With LAK ΔSCF on r2SCAN geometries, we obtain for an O atom (neighbours Ga at 1.86 Å (which has 5 O), Zn at 1.94 Å (4 O), In at 2.13 Å (5 O); 2.62 Å from the defect) at an O vacancy (charge 0; the missing O was bonded to 2 Ga and 1 Zn; nearest metals Zn at 1.6 Å, Ga at 1.8 Å, Ga at 1.8 Å, Zn at 3.2 Å and In at 3.4 Å) in amorphous InGaZnO4 (cooled at 270 K/ps) (remark: not checked against measurements; a learned potential made the glass) a core-level O 1s binding-energy shift (relative to its element's mean in the defect-free film) of 0.05 eV.